Computed values

- Sr2OsO6 (space group P-3): DFT (r2SCAN) lattice parameter a 5.491 angstrom, c-axis lattice parameter 4.382 angstrom
- YSc2N (space group R-3m): hybrid DFT (HSE06) density of states within about 0.2 eV of the Fermi energy 0.866 states/eV per atom, mean magnitude of the group velocity on the Fermi surface 2.056 10⁵ m/s
- TiGe (space group Cmcm), (001) surface plane, 9.2 Å thick: vdW-DF2 work function φ 3.9 eV
- YAu2Ga2 (space group I4/mmm), (100) surface plane, 7.9 Å thick: DFT (r2SCAN) work function φ 4.2 eV
- Ni3InAl2 (space group P4/mmm), (110) surface, 8.3 Å film: DFT (LDA) density of states within about 0.2 eV of the Fermi energy 0.492 states/eV per atom
- Au2Ag12In5 (space group C2/m), (100) surface plane, 13.1 Å thick: hybrid DFT (HSE06) density of states within about 0.2 eV of the Fermi energy 0.299 states/eV per atom
- Ca2SbAt (space group R-3m), Br substituting for At (Br(At)), 1 out of 7: DFT (r2SCAN) ΔE_sub -0.5 eV
- HfPt9Zn2 (space group P4/mmm), Au substituting for Pt (Au(Pt)) (site 3 of 4), 1 out of 18: DFT-PBEsol ΔE_sub 0.3 eV